Computed values

DFT (r2SCAN) gives interstitial fluorine (F) at the coincident interface between Ti(0001) and B20 CoSi(001) (one solute atom per 1.15 nm², matched at 6:15 surface cells, rotated by 0°, Ti strained by 3.4% and -0.5%) (remark: not checked against measurements; an idealized interface, with no sites tried inside the Ti; the partner has distorted; r2SCAN probably overstates its magnetism; a lower, rearranged form isn't counted; may not be fully relaxed; the host has moments that may be an artifact; the interface was relaxed in a higher electronic state; the conductor would break within itself first) a free-surface segregation energy from an interstitial site in bulk CoSi (negative if bound), solute on the CoSi fracture surface of -6.45 eV.